Computed values

MgZn2WAs4 (I-42m); HISS; volume: 23.8 Å³ per atom